Within r²SCAN, the (100) surface of monoclinic CsAg3S2 (space group C2/m) (film thickness 7.3 Å) is found to have a surface energy of 0.47 J/m2.
Within GGA-PBE, Fe(Cr) in hexagonal CrAl5 (space group P6322) (sublattice concentration 1/6) (remark: doubtful: the run may have ended in a false, metastable or unconverged electronic or spin state) is found to have a spin polarisation of the electronic states near the Fermi level of 0.21 %.
Within GGA-PBEsol, O(i)[0] in monoclinic GeSi5 (space group Cm) (36-atom host supercell, Ge-rich regime) is found to have an energy of formation of -3.18 eV.
hexagonal MoTaS4 (space group P-6m2) was studied in PBE+D3(BJ), where its unit-cell parameter a equals 3.229 Å and its unit-cell parameter c equals 11.99 Å.
ScAl2BiO6 (space group R3) was studied in MACE-MPA-0 (machine-learned potential), where its θ_D from elastic constants equals 557.1 K.
In experiments on the (110) surface of AlSb (F-43m), the electron affinity is 3.65 eV (single crystal, (110) face, photoelectric threshold minus gap). Within GGA-PBEsol, the (110) surface of AlSb (space group F-43m) (10.9 Å film) is found to have an E_vac − E_CBM of 4.43 eV.
Within GGA-PBEsol, V(Si)[0] in monoclinic SiGe2N4 (space group P21/m) (28-atom supercell, referenced to the pure elements) is found to have an energy of formation of 11.73 eV.
As measured, CdO (Fm-3m) has a smallest direct gap of 2.3 eV (rocksalt, optical band gap). rock-salt CdO was studied in HSE, where its calculated direct band gap equals 2.312 eV.
Within GGA-PBEsol, Sb(P) in chalcopyrite-type NaPN2 (sublattice concentration 1/8) is found to have a substitution energy of 4.18 eV.
Cl(i)[0] in rock-salt CsCl (32-atom host supercell, Cs-rich regime) was studied in GGA-PBEsol, where its energy of formation equals 5.34 eV.
Within GGA-PBEsol, Sn(Nb) in orthorhombic TaNbC2 (space group Pmma) (sublattice concentration 1/8) is found to have a unit-cell parameter a of 5.336 Å, a unit-cell parameter b of 3.095 Å, a unit-cell parameter c of 5.361 Å, an average bond length at the dopant site (6 nearest neighbors) of 2.281 Å and a volume change per atom of 1.031 %.
Within HSE06@PBE, the (010) surface of orthorhombic Cd3SeTe2 (space group Imm2) (film thickness 20.6 Å) is found to have an ionization potential (IP) of 5.75 eV.
Se(As) in tetragonal Mg2AsH (space group P4/mmm) (sublattice concentration 1/8) was studied in GGA-PBEsol, where its substitution energy equals -0.89 eV.
Within r²SCAN, Cu(i)[0] in trigonal Cu2HfP2 (space group P-3m1) (30-atom supercell, referenced to the pure elements) is found to have an energy of formation of 1.42 eV.
Within PET-OMat-S (machine-learned potential), V(Al)[0] (6-fold site) in θ-Al2O3 (30-atom host supercell, Al-rich regime) is found to have an energy of formation of 12.27 eV.
Within PBEsol+D3(BJ), Al substituting for Si in ZnSiN2 (space group R3m) (1 in 7) (remark: doubtful) is found to have a total magnetic moment per cell of 0.060 Bohr magnetons and a maximum spin magnetic moment on a single atom of 0.012 Bohr magnetons.
V(B)[0] in cristobalite-like BPO4 (simulation box of 48 atoms) was studied in PBE0@PBE, where its calculated widest DOS gap near the Fermi level E_F equals 6.545 eV, its calculated energy gap between occupied and unoccupied states equals 2.723 eV, its total magnetic moment per cell equals 3 Bohr magnetons and its maximum spin magnetic moment on a single atom equals 0.354 Bohr magnetons.
monoclinic YInB2N4 (space group Cm) was studied in r²SCAN, where its average volume per atom equals 12.4 Å³/atom.
The (10-10) surface of trigonal Mg6S3Te2Se (space group P31m) (film thickness 19.2 Å) was studied in HSE06@PBE, where its calculated direct band gap equals 3.143 eV.
Within GGA-PBEsol, trigonal Bi3Se2S (space group P-3m1) is found to have a unit-cell parameter a of 4.515 Å, a unit-cell parameter c of 8.846 Å, a calculated density of 8.688 g cm⁻³, a nearest-neighbor distance averaged over all atoms of 2.968 Å and a shortest interatomic distance of 2.921 Å.
The (11-20) surface of rhombohedral BeSiP2 (space group R3m) (film thickness 9.0 Å) was studied in GGA-PBEsol, where its E_vac − E_CBM equals 5.31 eV.
Within Stillinger-Weber (force field), the (010) surface of CdZnSe2 (space group Pmc21) (14.4 Å film) is found to have a surface energy of 0.72 J/m2.
Within LDA, the (110) surface of rock-salt BaS (film thickness 17.8 Å) is found to have a surface energy of 0.80 J/m2.
The (110) surface of tetragonal MgPb (space group P4/mmm) (film thickness 15.7 Å) was studied in GGA-PBE, where its nearest-neighbor distance averaged over all atoms equals 3.204 Å, its slab thickness between the outermost nuclei equals 12.94 Å and its shortest interatomic distance equals 3.185 Å.